Computed values

| compound | space group | case | theory | remark | surface energy per unit area [J m⁻²] | expt. |
|---|---|---|---|---|---|---|
| FeSb(10-10) slab | P6<sub>3</sub>/mmc | 3.4 Å thin film | GGA-PBEsol | - | 1.20 | - |
| omega-phase Ti(11-20) slab | - | 4.6 Å thin film | GGA-PBE | - | 1.93 | Ti (P63/mmc): mean surface energy = 1.7 J/m² |
| SnGe2Te3 | Cm | (010) surface, 4.3 Å film | PET-OMAD-S (machine-learned potential) | doubtful | 0.26 | - |
| PdCo<sub>2</sub>Si<sub>6</sub>(10-10) slab | P-3m1 | 6.5 Å thin film | r²SCAN | - | 1.79 | - |